Simulation summary

crystal	case	theory	remark	activation energy of the defect's diffusivity (charge +2, 100 to 400 °C) [eV]	log10 of the diffusivity's Arrhenius prefactor in cm²/s (charge +2, 100 to 400 °C)
V_O in a-InGaZnO<sub>4</sub> (cooling rate 270 K/ps)	independent structural model 4 with 168 atoms	r²SCAN + transition-state theory	a learned potential made the glass; not checked against measurements; corrected for the glass's own relaxation	1.80	-1.3